Simulation summary

Calculations on YPt2Be2 intermetallic (Fddd) with r²SCAN yield a magnetic moment of 0.00 μB/atom.

Calculations on K2MnF5 (P-1) with PBEsol (remark: the magnetic order is undecided) yield a maximum local moment m_max of 3.10 μB, a μ0M of 0.36 T and a FM stabilisation energy against the most favourable competing order of 0.0 meV per magnetic atom.

With r²SCAN, we obtain for the cerium titanium oxide Ce2TiO6 (Ccce) a magnetic moment of 0.00 μB/atom.

Calculations on the strontium lutetium oxide SrLu2O4 (Cmcm) with r²SCAN yield a formation energy per atom of -3.59 eV/atom.

With r²SCAN, we obtain for NaMn4AsS3 (Pmm2) a maximum local moment m_max of 3.89 μB, a μ0M of 0.00 T and a FM stabilisation energy against the most favourable competing order of -486 meV per magnetic atom.

With r²SCAN, we obtain for the potassium barium antimonide K2Ba5Sb4 (P-42m) a formation energy per atom of -1.02 eV/atom.

With HSE06, we obtain for the rubidium lithium chloride Rb4LiCl5 (P4/m) a calculated lowest direct bandgap of 6.38 eV.

With r²SCAN, we obtain for Li7Pd2As3 (P3m1) a formation energy per atom of -0.70 eV/atom.

Calculations on the cesium gold iodide Cs2AuI7 (I4/mmm) with r²SCAN yield a calculated band gap of 0.99 eV.

Calculations on the magnesium hafnium nickel phosphide MgHfNi2P2 (P21/m) with r²SCAN yield a formation energy per atom of -0.90 eV/atom.

With r²SCAN, we obtain for LiScTiO4 (Cmcm) an atomic volume of 11.5 Å³ per atom.

With r2SCAN+U, we obtain for the sodium iron fluoride NaFeF4 (I41/a) a magnetic moment of 0.00 μB/atom.

With HSE06, we obtain for Al3O4F (R-3) a calculated band gap of 8.26 eV.

Calculations on LaSc(BO3)2 (R-3c) with r²SCAN yield a ΔE vs. competing phases of 13 meV/atom.

Calculations on Gd12Ru2Cu3Ag2 (Imm2) (temperature: 800) with PET-OMat, by classical dynamics at 300 K yield a linear expansion coefficient α at 300 K from uMLIP molecular dynamics of 14.8 ppm/°C.

Calculations on the iron gallium selenide FeGa2Se4 (I-42m) with r²SCAN yield a ρ of 4.99 g/cm^3, a ΔE vs. competing phases of 5 meV/atom and a cohesion energy of 3.54 eV/atom.

Calculations on the silver manganese oxide Ag2Mn3O8 (R-3m) with r2SCAN+U yield a maximum local moment m_max of 2.72 μB, a μ0M of 0.55 T, an absolute value of the spin polarization at EF of 74 % and a FM stabilisation energy against the most favourable competing order of 54 meV per magnetic atom.

Calculations on LiRuZnSn intermetallic (F-43m) with r²SCAN yield a calculated band gap of 0.00 eV.

With r²SCAN, we obtain for the rubidium sodium iridium oxide Rb2NaIrO6 (Fm-3m) a formation energy per atom of -1.13 eV/atom.

Calculations on the barium copper chromium sulfide BaCuCrS3 (Cmcm) with r²SCAN yield a magnetic moment of 0.50 μB/atom.

Calculations on the calcium copper lead arsenide Ca3Cu2Pb2As4 (P-3m1) with r2SCAN+rVV10 yield a ρ of 6.10 g/cm^3, a ΔE vs. competing phases of 1 meV/atom, a cohesion energy of 3.84 eV/atom and a DOS at the Fermi level of 0.05 per eV per atom.

Calculations on TlMnO(OH)3 (C2) with r2SCAN+U+rVV10 yield a calculated lowest direct bandgap of 1.79 eV.

With r2SCAN+rVV10, we obtain for FeCH3PO3·H2O (Pc) a maximum local moment m_max of 3.38 μB, a μ0M of 0.00 T and a FM stabilisation energy against the most favourable competing order of -15 meV per magnetic atom.

With PBE, we obtain for SrZnGe (P63/mmc) a ρ of 4.99 g/cm^3, a cohesion energy of 2.69 eV/atom and a DOS at the Fermi level of 0.18 per eV per atom.

Calculations on the potassium calcium antimonide KCa2Sb2 (I4/mmm) with r²SCAN yield a formation energy per atom of -0.84 eV/atom.

With r²SCAN, we obtain for Bi2HBO5 (Cm) an atomic volume of 12.9 Å³ per atom.

With PBE, we obtain for the zirconium vanadium germanide ZrVGe (I4/mmm) a formation energy per atom of -0.67 eV/atom.

Calculations on Ga4SiS4 (I-4) with r²SCAN yield a ρ of 3.65 g/cm^3, a ΔE vs. competing phases of 43 meV/atom and a cohesion energy of 3.74 eV/atom.

Calculations on the barium calcium zirconium oxide Ba2CaZr2O7 (Cc) with r²SCAN yield a formation energy per atom of -3.47 eV/atom.

Calculations on the barium gallium silicide Ba2Ga3Si (P-6m2) with r²SCAN yield a formation energy per atom of -0.56 eV/atom.

Calculations on EuPdTl2 intermetallic (Cmcm) with r²SCAN yield a magnetic moment of 1.77 μB/atom.

Calculations on the gold iridium sulfide AuIrS2 (P2/c) with vdW-DF3-opt2 yield an atomic volume of 18.9 Å³ per atom.